cubic cobalt disilicide [Fm-3m], substitutional W (W_Co) in the off-centre configuration; RPBE (remark: not checked against measurements); formation energy relative to that of W's most stable site (extreme Co-rich limit, where a native defect costs no energy): 1.71 eV; formation energy relative to that of W's most stable site (extreme Si-rich limit, where a native defect costs no energy): 0.66 eV; formation energy relative to that of W's most stable site (chemical potentials midway between their two extremes): 1.11 eV